First-principles data

| Crystal | Symmetry | Case | Functional | d<sub>min</sub>(H–Si) at the defect (90-atom host supercell, 1 k-point) [Å] |
|---|---|---|---|---|
| 3C-SiC | F-43m | vacancy of C next to interstitial H, 3C polytype, charge +1, Cs but nearly C2v symmetry | HSE06 at r2SCAN's lattice | 1.625 |